Computed values

Within ωB97X-D3(BJ), the gas-phase ligand exchange RuOF4 + Si2H6 → RuH(O)F3 + SiH3SiH2F is found to have a Ru-F distance (reacting bond in the first reactant) of 1.83 Å, a Ru-F Mayer bond order (reacting bond in the first reactant) of 0.83, a Hirshfeld charge on the Ru in the first reactant of 1.00 e, a Si-H distance (reacting bond in the second reactant) of 1.49 Å, a Si-H Mayer bond order (reacting bond in the second reactant) of 0.95 and a Hirshfeld charge on the Si at the reaction site in the second reactant of 0.2 e.